We ran DFT-PBEsol on a neutral titanium-site vacancy in tetragonal TiAu2Sn (No. 123) (32-atom cell, chemical potentials of the pure elements) and found that its defect formation energy is 1.2 eV.
We ran DFT-r2SCAN on the (11-20) surface of HgAsP (P3m1) (7.0 Å film) and found that its ionization potential is 4.8 eV.
We ran DFT-HSE06 on a sodium atom occupying a hafnium lattice site in tetragonal perovskite SrHfO3 (1 out of 6) (remark: doubtful) and found that its net spin moment of the cell is 0.500 μB and its largest spin moment on one atom is 0.096 μB.
When a neutral O vacancy in KCrO2 (P63/mmc) (32-atom cell) is calculated with PBEsol+U (remark: not the ground state), the net spin moment of the cell is 24 μB and the largest spin moment on one atom is 2.965 μB.
We ran DFT-r2SCAN on tetragonal La2Cu3AuAs4 (No. 115) (remark: doubtful) and found that its density of states within about 0.4 eV of the Fermi level is 0.195 states/eV per atom.
We ran GAM on F substituting for N (next to 6 Zr) in HfZr3N4 (P4/mmm) (1 in 16) and found that its density of states within about 0.4 eV of the Fermi level is 0.368 states/eV per atom.
We ran DFT-HSE06 on monoclinic Ba2ScBiO2Te3 (No. 8) and found that its calculated band gap is 2.5 eV.
We ran DFT-r2SCAN on Ga substituting for Hg in Mg2CdHgTe4 (P3m1) (1 in 4) (remark: doubtful: the moment doesn't fit the electron count, so bands are partly filled on this k-mesh) and found that its net spin moment of the cell is 0.556 μB and its largest spin moment on one atom is 0.120 μB.